Calculated properties

Calculations on SiMo4Ge7 (Pm) with DFT (PBE) yield a volume of 16 Å³ per atom.